{"compound": "Mo1 Ti1 V2", "space_group": "Immm, orthorhombic", "method": "r²SCAN+rVV10", "average volume per atom [Å³/atom]": 14.6}
{"compound": "La1 Mn1 O6 Sb1", "space_group": "P312, trigonal", "method": "r²SCAN+rVV10", "average volume per atom [Å³/atom]": 13.1}
{"compound": "AgCN", "space_group": "R3m", "method": "r²SCAN+D3(BJ)", "remark": "doubtful: it relaxed to a cell whose proportions differ from the given one's by over 8%", "CBM effective mass [mₑ]": 0.58}
{"compound": "CoNiV2Sb4", "space_group": "P-31m", "method": "DFT-PBEsol", "average DOS within approximately ±0.4 eV of the Fermi level [states/eV per atom]": 0.753, "energy relative to the ordered P-3m1 structure [meV atom⁻¹]": -1.699}
{"compound": "Ti6CoPd", "space_group": "I4/mmm", "method": "r²SCAN-L", "remark": "doubtful: it includes the strain energy of another functional's geometry", "formation energy per atom [eV/atom]": -0.20}
{"compound": "Co1 Mo1 Ti4", "space_group": "Cmmm, orthorhombic", "method": "EAM (force field)", "Hill-averaged shear modulus GH [GPa]": 43.73, "Young's modulus (Voigt–Reuss–Hill average) [GPa]": 118.0, "Poisson's ratio νH in the Hill approximation": 0.349, "longitudinal wave velocity of the polycrystalline aggregate [km/s]": 5.662, "isotropic aggregate VS [km/s]": 2.726, "θD from the mean sound velocity [K]": 359.9}
{"compound": "Ni7 Si1", "space_group": "Fm-3m, cubic", "method": "AM05", "average DOS within approximately ±0.2 eV of the Fermi level [states/eV per atom]": 1.281, "spin polarization near the Fermi level [%]": -63.39, "largest on-site spin moment [μB]": 0.602}
{"compound": "HfGeO4", "space_group": "Cmmm", "method": "BEEF-vdW", "calculated min. direct gap [eV]": 1.580}
{"compound": "phi-AgIn2", "space_group": "I4/mcm", "system": "+1% uniaxial strain along [110]", "method": "DFT-HSE06", "calculated band gap [eV]": 0.00, "experiment": "unstrained AgIn2 (C16, I4/mcm): band gap 0 eV (a metal, no gap)"}
{"compound": "CsGaSe2", "space_group": "Immm", "system": "at 8 GPa", "method": "DFT (LDA)", "E_onset (α = 10 μm⁻¹) [eV]": 2.628, "R(589 nm) [%]": 26.53, "refractive index at 589 nm": 3.124, "optical constant k at λ = 589 nm": 0.031, "refractive index at 193 nm": 2.113, "optical constant k at λ = 193 nm": 2.338}
{"compound": "Ta3WCN2", "space_group": "Imm2", "method": "DFT-r2SCAN", "average DOS within approximately ±0.2 eV of the Fermi level [states/eV per atom]": 0.292}
{"compound": "Cl1 S1 V1", "space_group": "C2/m, monoclinic", "system": "-1.6% strain applied along the [010] axis", "method": "rev-vdW-DF2", "remark": "doubtful: the average over energy may be far from the value at the Fermi level itself, and can even change the other way", "average DOS within approximately ±0.2 eV of the Fermi level [states/eV per atom]": 0.690}
{"compound": "Cu4 Pd8 Sc3 Y1", "space_group": "Immm, orthorhombic", "system": "-0.75% strain applied along the [001] axis", "method": "DFT-r2SCAN", "longest Cu–neighbour distance in the first coordination sphere [Å]": 2.923, "mean transverse strain ε_trans [%]": 0.249}
{"compound": "FeSi", "space_group": "P21/c", "system": "+1.6% uniaxial strain along [100]", "method": "DFT-r2SCAN", "lattice constant a [Å]": 4.401, "b-axis length [Å]": 4.384, "lattice parameter c [Å]": 5.151, "crystal density [g/cm3]": 6.398, "mean nearest-neighbor separation [Å]": 2.303, "shortest Si–neighbor distance in the first coordination shell [Å]": 2.303, "experiment": "unstrained FeSi (cubic, P213): density 6.09 g/cm³ (theoretical density)"}
{"compound": "AuHg2InS4", "space_group": "Pmn21", "method": "r²SCAN+SOC", "remark": "doubtful: it includes the strain energy of another functional's geometry", "formation energy per atom [eV/atom]": -0.35}
{"compound": "Ce2 Cl1 N1 O1", "space_group": "P21/m, monoclinic", "method": "PET-OMat-S (machine-learned potential)", "total energy minus that of the P3m1 configuration in which 100% of pairs are unlike [meV atom⁻¹]": 2.314}